{"formula": "fcc Rh Σ27 (1 -4 1)/(-11 -4 5) asymmetric grain boundary (θ = 35.4°) with interstitial O", "case": "site ranked 18 of 146 by stability with a machine-learned interatomic potential (1 = most stable), 1.09 solute atoms/nm²", "xc": "r2SCAN", "minimum O-Rh distance [Å]": 2.01, "O solute Bader net charge [e]": -0.90, "Voronoi volume of the O solute [Å³]": 11.0}